Calculated properties

1. infinite-layer LaNiO2, +0.8% uniaxial strain along [001]: optPBE-vdW near-Fermi-level density of states (DOS, window half-width ≈ 0.2 eV) 0.321 states/eV per atom, mean Fermi speed 4.635 10⁵ m/s, spin polarization around the Fermi energy -13.25 %, max. atomic spin moment ms 0.145 Bohr magnetons
2. PbSnBeSe3 [I4mm]: PBEsol+SOC near-Fermi-level density of states (DOS, window half-width ≈ 0.2 eV) 0.101 states/eV per atom
3. MgPtNiIn [F-43m], at 2 GPa: HSE06 hybrid DFT near-Fermi-level density of states (DOS, window half-width ≈ 0.2 eV) 0.360 states/eV per atom, mean Fermi speed 9.556 10⁵ m/s
4. Sc2IrCoGa4 [Amm2], +2% biaxial strain in the (001) plane, other dimensions held: r2SCAN meta-GGA near-Fermi-level density of states (DOS, window half-width ≈ 0.2 eV) 0.628 states/eV per atom, strain energy 10.88 meV per atom, avg. in-plane stress (+ = tension) 5.527 GPa
5. TaTi3C2Ge2 [Pmm2]: GGA-PBEsol near-Fermi-level density of states (DOS, window half-width ≈ 0.2 eV) 0.560 states/eV per atom
6. TiTe3 [P21/m], +3% uniaxial strain along [100]: optB88-vdW near-Fermi-level density of states (DOS, window half-width ≈ 0.2 eV) 0.369 states/eV per atom
7. MnPtPd2 [P4/mmm]: PBEsol+SOC near-Fermi-level density of states (DOS, window half-width ≈ 0.2 eV) 0.982 states/eV per atom, max. atomic spin moment ms 3.690 Bohr magnetons, maximum absolute site-resolved orbital moment m_orb 0.043 Bohr magnetons
8. RhPdAs [P4/nmm], -0.8% uniaxial strain along [100]: TASK near-Fermi-level density of states (DOS, window half-width ≈ 0.2 eV) 0.138 states/eV per atom
9. Ti2Cu3 [I4/mmm], +1% biaxial strain in the (001) plane: mBEEF near-Fermi-level density of states (DOS, window half-width ≈ 0.2 eV) 0.573 states/eV per atom, spin polarization around the Fermi energy -13.56 %, max. atomic spin moment ms 0.465 Bohr magnetons
10. Ca3YPt4 [I4/mmm], +0.75% uniaxial strain along [001]: r2SCAN+D3(BJ) near-Fermi-level density of states (DOS, window half-width ≈ 0.2 eV) 0.299 states/eV per atom, strain energy 0.328 meV per atom, uniaxial stress (+ tensile, − compressive) 0.715 GPa
11. ZrRu2N [P4/nmm]: DFT-LDA near-Fermi-level density of states (DOS, window half-width ≈ 0.2 eV) 1.043 states/eV per atom, max. atomic spin moment ms 0.003 Bohr magnetons
12. NbMo2Te6 [P-6m2]: r2SCAN meta-GGA near-Fermi-level density of states (DOS, window half-width ≈ 0.2 eV) 0.342 states/eV per atom
13. TaMnNi6 [P4/mmm]: r2SCAN meta-GGA near-Fermi-level density of states (DOS, window half-width ≈ 0.2 eV) 0.552 states/eV per atom, spin polarization around the Fermi energy -33.12 %, max. atomic spin moment ms 3.858 Bohr magnetons, atomic orbital magnetic moment (most magnetic element) 0.011 Bohr magnetons
14. ZnFe3S4 [P-43m]: DFT-LDA (remark: not the ground state; doubtful) near-Fermi-level density of states (DOS, window half-width ≈ 0.2 eV) 0.931 states/eV per atom
15. SnTe [I4/mmm]: SCAN near-Fermi-level density of states (DOS, window half-width ≈ 0.2 eV) 0.161 states/eV per atom, mean Fermi speed 4.833 10⁵ m/s
16. TiMnCrO6 [P312], +1.2% shear strain between [0001] and [1-100]: GGA-PBEsol (remark: not the ground state) near-Fermi-level density of states (DOS, window half-width ≈ 0.2 eV) 0.431 states/eV per atom, spin polarization around the Fermi energy 99.89 %, max. atomic spin moment ms 2.633 Bohr magnetons, strain energy 0.631 meV per atom, shear stress 1.791 GPa
17. V7Mo [I4/mmm]: OFR2 near-Fermi-level density of states (DOS, window half-width ≈ 0.2 eV) 1.579 states/eV per atom
18. TiRh2Al [Fm-3m], on the lattice of TiCo2Al: r2SCAN+SOC near-Fermi-level density of states (DOS, window half-width ≈ 0.2 eV) 0.658 states/eV per atom
19. Ba2Au2Zn [C2/m]: GGA-PBEsol near-Fermi-level density of states (DOS, window half-width ≈ 0.2 eV) 0.657 states/eV per atom
20. MnNbGaC [P-6m2]: GGA-PBEsol near-Fermi-level density of states (DOS, window half-width ≈ 0.2 eV) 0.655 states/eV per atom, spin polarization around the Fermi energy -2.33 %, VRH shear modulus G 92.82 GPa, VRH Young's modulus 239.1 GPa, single-crystal elastic constant C11 297.8 GPa, single-crystal elastic constant C12 122.1 GPa
21. In2O [R-3m]: r2SCAN+D3(BJ) near-Fermi-level density of states (DOS, window half-width ≈ 0.2 eV) 0.187 states/eV per atom
22. ZnGeH6 [R-3]: r2SCAN+D3(BJ) near-Fermi-level density of states (DOS, window half-width ≈ 0.2 eV) 0.108 states/eV per atom
23. Mn2B [I4/mcm]: optB88-vdW near-Fermi-level density of states (DOS, window half-width ≈ 0.2 eV) 0.825 states/eV per atom
24. Ba2LuWO6 [Fm-3m]: GGA-PBEsol near-Fermi-level density of states (DOS, window half-width ≈ 0.2 eV) 0.278 states/eV per atom